| Compound | Symmetry | System | Method | Strain normal to the (11-20) plane [%] |
|---|---|---|---|---|
| O49Zr27 | No. 156 | -0.8% (11-20) biaxial strain | DFT-r2SCAN | 0.778 |